DFT results

β-Si3N4(0001) (6.0 NH2/nm², 6.0 NH/nm²), C atom (in C8H20N3W; bonded to 3 H and C; one of 6 alike) of the adsorbed product of the step N-W(NtBu)2(NMe2)* + NH3 → N-W(NtBu)2(NH2)* + HNMe2 (earlier: W(NtBu)2(NMe2)2 binds at N-H and loses NMe2 as HNMe2), adsorption density 0.67 nm⁻² | r2SCAN+rVV10 (remark: the product may have lower forms) | bonded C–H distance: 1.09 angstrom | d_C-C: 1.53 angstrom | height above the topmost non-hydrogen atom of the adsorbate-free surface: 2.9 angstrom
shorted metal-ferroelectric-metal structure of Pca2_1 Hf0.5Zr0.5O2(001) with W(110) as top and bottom electrodes, 8 cation layers thick, ordered cation sublattice, bcc W matched to the film's in-plane cell, single-domain model with abrupt interfaces, polarization taken relative to cubic fluorite, Nb-substituted first electrode plane at the top interface, polarization pointing away from that interface | TASK on r2SCAN+rVV10 geometries (remark: not checked against measurements) | internal electric field along the film normal (positive along the polarization): 5.4 MV/cm
nitrogen vacancy near the Si3N4/Si(001) interface, 0.5 Å from interface 2 into the Si, bonded to 3 Si atoms | DFT-HSE06 (remark: one site in one model; the carrier is trapped on other atoms nearby; its rebonding leaves an atom further out short of a bond; not converged with the cell's size; this method missed its lab check) | effective correlation energy U_eff at charge state 0: 0.42 eV
4H-SiC, vanadium atom occupying a Si lattice site adjacent to a S atom occupying a C lattice site, 4H polytype, charge 0, spin 3/2, on the quasi-cubic site of C and the quasi-cubic site of Si, about Cs symmetry, nucleus: C with 3 Si at 1.81 to 1.83 Å and 1 V at 2.04 Å, 2.04 Å from the atom with the most spin, mean of 2 alike | r2SCAN on HSE06 geometries | N↑ − N↓ in the atom's Voronoi cell: 0.043 electrons
the gas-phase silylation Mo((CH3)3CN)2Cl2 + Si2H6 → Mo((CH3)3CN)2(SiH3)Cl + SiH3Cl | ωB97M-V//ωB97X-D3(BJ) (remark: not checked against measurements) | ΔH_r(T = 298 K): -1.7 kJ mol⁻¹ | reaction Gibbs energy Δ_rG at 100 °C and 1 bar: -3.3 kJ mol⁻¹ | reaction Gibbs energy Δ_rG at 200 °C and 1 bar: -3.5 kJ mol⁻¹ | reaction Gibbs energy Δ_rG at 300 °C and 1 bar: -3.6 kJ mol⁻¹ | reaction Gibbs energy Δ_rG at 400 °C and 1 bar: -3.5 kJ mol⁻¹
zinc-blende GaAs (F-43m, #216), V_As-Zn_Ga, charge 0, atom: As with 1 Zn at 2.38 Å and 3 Ga at 2.43 to 2.45 Å, 2.4 Å from the defect | HSE06 ΔSCF on r2SCAN geometries (remark: such values missed their lab check; one k-point can split like atoms by about 0.3 eV) | As 3d BE shift vs. pristine crystal: -0.24 eV
monoclinic ZrO2 (P21/c), Nb on Zr's site next to Si on Zr's site, charge 0, spin 1/2, about C1 symmetry | r2SCAN on HSE06 geometries | sum of Nb atomic spin populations: 0.71 electrons | sum of O atomic spin populations: 0.20 electrons | sum of Si atomic spin populations: 0.00 electrons | sum of Zr atomic spin populations: 0.09 electrons
zinc-blende AlAs (F-43m), vanadium (V, which isn't a vacancy) on Al's site, net spin 2 μB at charge 0 and 3 μB at charge -1 | DFT-r2SCAN (remark: such energies were too low in their lab check) | vertical photoionization energy for electron emission from charge state -1: 0.39 eV | vertical photoluminescence energy for hole capture at charge -1: 1.42 eV | Franck-Condon photoionization energy for hole release from charge 0: 1.78 eV
bare Cu(111), F atom (bonded to Si; one of 3 alike) of intact adsorbed SiF3, coverage 1.14 per nm² | r2SCAN on r2SCAN+rVV10 geometries | atoms-in-molecules (AIM) charge on F in the ground state: -0.86 e | Bader charge of F with the core hole (hole charge included): -0.06 e | adsorbate's uptake of Bader electrons in response to core ionisation (overstates the charge transfer): 0.55 | peak-to-peak variation of the initial-state fluorine 1s shift among like atoms: 0.17 eV
m-HfO2, Cu_i-N_O, charge -1, spin 1/2, on the O site with 4 Hf at a mean 2.20 Å, about C1 symmetry, nucleus: Cu with 3 O at 1.97 to 2.24 Å, 1 N at 2.11 Å and 6 Hf at 2.63 to 2.82 Å, part of the defect and with the most spin | DD-PBE0 on HSE06 geometries (remark: this charge is never the stable one) | N↑ − N↓ in the atom's Voronoi cell: 0.262 electrons
N2H4 adsorbed on Ru(0001) precovered with 1.3 dmpd per nm², 1.59 nm² cell, dmpd: 2,4-dimethylpentadienyl | r2SCAN+rVV10//rev-vdW-DF2 (remark: the same calculation in rev-vdW-DF2 missed its lab check on clean surfaces; the clean surface's cell may differ in width) | ΔE_ads relative to the clean surface (positive = weaker adsorption): 0.35 eV
a single Ag adatom on Ir(111) under 3% of biaxial tension | DFT-PBEsol (remark: the same calculation in r2SCAN+rVV10 missed its lab check on metal adatoms) | adatom binding energy relative to the free atom (negative = bound): -2.967 eV
Pca2₁ HfO2 with 6.25% Y on cation sites, compensated by vacancies on 1.56% of O sites, Hf30Y2O63 SQS supercell, one configuration, matched to the polar phase's (001) plane at +1% biaxial strain, own lowest-energy orientation | DFT-PBEsol (remark: not checked against measurements) | shortest edge length of the pseudo-cubic unit cell: 5.010 angstrom | intermediate-length cell edge in the pseudocubic setting: 5.083 angstrom | longest cell edge in the pseudocubic setting: 5.293 angstrom
amorphous Ga-Zn-O with Ga:Zn = 5:1, O atom (neighbours Ga at 1.85 Å (which has 4 O), Ga at 1.96 Å (4 O), Zn at 2.01 Å (4 O), Ga at 2.25 Å (5 O); 3.12 Å from the defect) at an O vacancy (charge +2; the missing O was bonded to 1 Ga and 2 Zn; nearest metals Ga at 2.3 Å, Zn at 2.9 Å, Ga at 2.9 Å, Zn at 2.9 Å and Ga at 3.3 Å), smeared by 1 eV, energy axis anchored to the peak position measured for ZnO | LAK with a full core hole on r2SCAN geometries (remark: not checked against measurements; a learned potential made the glass) | O K-edge absorption intensity at the top of peak 1 of 4 (as a cross section): 1.36 Mb | oxygen K-edge photoabsorption cross section at peak 2 of 4: 0.66 Mb | absolute height of the 3rd of 4 oxygen K-edge absorption peaks: 0.59 Mb | maximum cross-section of the 4th of 4 peaks in the O K-edge absorption spectrum: 0.54 Mb
reaction Si3H8* → SiH3SiH2* + SiH3* on Si-terminated MnP-type RhSi(011) (axes b < a < c) precovered with 4.4 PF3 per nm², surface cell area 1.58 nm² | optB88-vdW//rev-vdW-DF2 (remark: the same calculation in rev-vdW-DF2 missed its lab check on clean surfaces' barriers; an adsorbed state may be short-lived; only an estimate, as no saddle converged) | E_a,rev (from separately adsorbed products): 1.00 eV
the aqueous oxidation of the Si-Ge bond of SiH(GeH3)(OH)-GeH3 (a cluster model of SiGe) by H2O2 with F⁻, 3 further explicit waters, etchant at 1 mol/L, its parts already together, multistep oxidation | r2SCAN-D4/SMD//B3LYP-D4 (remark: this method missed its lab check; the change with temperature is unreliable; ωB97M-V's barriers for Ge and SiGe are far above those from measured etch rates) | log10 of the reaction rate per bond in 1/s from the Eyring equation at 80 °C with the preassociated etchant complex at 1 M: 3.7
α-AlF3(01-12) at its fivefold site, ligand transfer F* + SiCl4 → Cl* + SiFCl3, which hands Cl to a top Al atom (originally bonded to 5 F; already with 1 Cl in place of as many F), 1.92 nm² cell | r2SCAN+rVV10 (remark: not checked against measurements; other bonds change too) | energy of the adsorbed product state with respect to the separated reactants: -0.33 eV
wurtzite AlN, point defect B_i, defect charge of +3 | HSE06 (partly with r2SCAN force constants) + T-matrix (remark: not checked against measurements; the defect's scattering is probably a little low; a charged defect's resonance can depend on the cell's size; from a small supercell, whose images affect the defect strongly) | lowest-lying phonon scattering resonance frequency, phase-shift derived, sharp or broad: 5.2 THz
amorphous SiO2 with a surface OH density of 4.1 nm⁻², reaction O-H* + O-Sn(OMe)3* → (O)2Sn(OMe)2* + MeOH (later ligand exchange; following O-H* + Sn(OMe)4 → O-Sn(OMe)3* + MeOH; the grafted Sn is bonded to one O and one OH of the surface), 1.45 nm² supercell | r2SCAN+rVV10 (remark: one patch of a glass that a learned potential made) | E_HOMO − E_vac of the slab before the reaction step: -6.83 eV | lowest unoccupied eigenvalue of the slab prior to the step (E_vac = 0): -2.39 eV | Δμ_z per cell at the TS relative to the surface before reaction (z along the outward normal): 0.14 e Å
glassy ZnSnO3, reaction Sn-O + H2O → Sn-OH + H-O of one molecule with one Sn-O bond, averaged over 2 representative bonds | r2SCAN on r2SCAN+rVV10 geometries (remark: the same calculation in r2SCAN+rVV10 missed its lab check on reaction energies; a learned potential made the glass; the search is unsure in glasses with a metal; many such bonds gave no path; at some sites the attacked bond doesn't fully break) | net reaction energy E_rxn (reference: molecule in vacuum and empty glass matrix, negative values favorable): 1.15 eV
hydroxylated bixbyite In2O3(111) substrate with 3.4 × 10¹⁴ bridging OH groups/cm², Ta atom (in C8H24N4Ta; bonded to 4 N, and to O of the surface) of the adsorbed product of the step O-H* + Ta(NMe2)5 → O-Ta(NMe2)4* + HNMe2, adsorption density 0.56 nm⁻² | HSE06 ΔSCF on r2SCAN+rVV10 geometries (remark: not checked against measurements; the product may have lower forms; less sure for a transition metal in a compound) | Ta 4f7/2 CLS relative to Ta with 5 N neighbors in gaseous Ta(N(CH3)2)5: -0.01 eV
amorphous In-Ga-O with In:Ga = 1:2, O atom (bonded to 2 In and 2 Ga at 1.85 to 2.21 Å), quenched sample no. 5, free of defects | HSE06 on r2SCAN geometries (remark: such values missed their lab check; a learned potential made the glass) | C_Q(¹⁷O): -2.17 MHz
OH/H-terminated Ge(100)-(2×1) (one of each per dimer, all OH on the same side of the dimer row), Cl atom (in Cl3Si; bonded to Si; one of 3 alike) of reacted SiHCl3 (split into Cl3HOSi (with OH from the slab, with no bond to the surface) and H (on Ge)), adsorption density 0.78 nm⁻² | r2SCAN ΔSCF on r2SCAN+rVV10 geometries (remark: not checked against measurements; other products may be lower) | Cl 2p3/2 BE shift (reference: Cl attached to Si in SiHCl3 vapor): -1.55 eV | initial-state contribution to the Cl 2p3/2 core-level shift relative to Cl bonded to Si in gas-phase SiHCl3: -0.29 eV | final-state effect on the Cl 2p3/2 core-electron binding energy shift from Cl bonded to Si in gaseous SiHCl3: -1.26 eV
amorphous In-Ga-Zn oxide (In:Ga:Zn = 3:1:1), In atom (neighbours O at 2.07, 2.08 and 2.09 Å; H at 1.71 Å; nearest metal Zn at 3.05 Å; 1.71 Å from the defect) at an O vacancy holding one H (charge -1; as H on metal; the missing O was bonded to 3 In and 1 Ga; nearest metals Ga at 1.6 Å, In at 1.8 Å, In at 2.3 Å, In at 2.7 Å and In at 3.4 Å) | HSE06 ΔSCF on r2SCAN geometries (remark: not checked against measurements; a learned potential made the glass; metals trap two of the electrons, and in HSE06 such forms are almost never as stable as charge +1; without the cell's charged background, about 0.2 eV higher per unit of positive charge) | In 3d core-level binding energy shift relative to the In average in the defect-free film: -0.10 eV
one niobium atom on an unsupported 1T-SnS2 monolayer with two sulfur vacancies, one on each side, at the closest possible distance | RPBE on r2SCAN+rVV10 geometries (remark: the same calculation in r2SCAN+rVV10 missed its lab check; a lower state that displaces an atom of the sheet isn't counted) | E_sheet + E_free atom − E_sheet+atom at the most stable site: 6.13 eV | energy relative to an adatom on the pristine sheet at its deepest site: -0.97 eV
the reaction SiHBr2* → SiBr2* + H* on Si-terminated hexagonal MoSi2(10-11) | harmonic transition-state theory on rev-vdW-DF2 (remark: this method missed its lab check on barriers; the surface itself rearranges; a bond is so stretched that an adsorbate may be little more than its pieces; no saddle, as the path falls straight to the products) | base-10 logarithm of the forward reaction rate constant in s⁻¹ at 200 °C: 11.3 | base-10 logarithm of the forward reaction rate constant in s⁻¹ at 300 °C: 11.5 | base-10 logarithm of the forward reaction rate constant in s⁻¹ at 400 °C: 11.6
initial complex formed between Mo(NH2)Cl4 and NH3 in the gas phase before protolytic cleavage to Mo(NH2)2Cl3 and HCl, multiplicity = 2 | ωB97X-D3(BJ) | hydrogen–chlorine distance for the bond that the reaction forms: 2.66 angstrom | Mayer bond order for the hydrogen–chlorine bond established in the course of the reaction: 0.00
T-phase (P42/nmc) Hf0.5Zr0.5O2 (101) film with 6 layers of metal ions and vacuum on both sides, indexed on a 3.6 × 3.6 × 5.2 Å cell, Hf and Zr in alternate planes, with 2 H2O taken up on each face, doped with 2 N for O and 1 O vacancy per 45 Å² cell, dopants in the middle layers | PBEsol on r2SCAN+rVV10 geometries (remark: not checked against measurements; sensitive to the arrangement of H; its sign can depend on which middle layer the dopants took) | doping-induced change in the work function difference between faces (initially higher vacuum-level face minus initially lower): -0.55 eV
TaN (P-62m, #189), Cr diffusion via vacancies, substitutional on the Ta site, paired with a Ta vacancy, chemical potentials limited by the elemental phases or spontaneous vacancy formation, competing compounds neglected | DFT-r2SCAN (remark: this method missed its lab check; may not be converged with the cell's size; diffusion in real samples may be far faster) | activation energy of diffusion with equilibrium vacancies, Ta-rich: 6.86 eV | activation energy of diffusion with equilibrium vacancies, N-rich: 4.16 eV
gas-phase dissociation Se(OH)(OtBu) → Se(OtBu) + OH | r2SCAN-D4//ωB97X-D3(BJ) (remark: not checked against measurements) | ΔE_diss(0 K): 2.77 eV
Ge-Ge bond cleavage in GeH(GeH3)2-GeH3 (a cluster model of germanium) by NH2O⁻ in aqueous solution, direct mechanism with no adduct intermediate, 3 additional explicit waters, etchant concentration 1 mol/L | ωB97M-V/SMD//B3LYP-D4 (remark: this method missed its lab check) | E_el(reactant complex) − E_el(separated reactants): -29.6 kJ mol⁻¹ | electronic energy of the intermediate (bond cleaved, new group on the center) relative to the separated reactants: 25.9 kJ mol⁻¹ | second-step (H transfer) transition-state electronic energy relative to the reactants at infinite separation: 83.0 kJ mol⁻¹ | product complex (PC) electronic energy relative to infinitely separated reactants: -6.0 kJ mol⁻¹
H/Si(100)-(2×1) (1 ML, one H per dimer atom), surface Si atom (bonded to 3 Si, and to Sb of the adsorbate; level with the adsorbate-free surface's top heavy atom) beside the adsorbed product of the step Si-H* + SbCl3 → Si-SbCl2* + HCl, adsorption density 0.85 nm⁻² | r2SCAN on r2SCAN+rVV10 geometries (remark: the product may have lower forms) | atoms-in-molecules (AIM) charge on Si in the ground state: -0.15 e